SOGGA gives a neutral Nb vacancy in HfTa2NbC4 in Pmm2 (32-atom cell) (remark: doubtful) a density of states within about 0.4 eV of the Fermi energy of 0.272 states/eV per atom.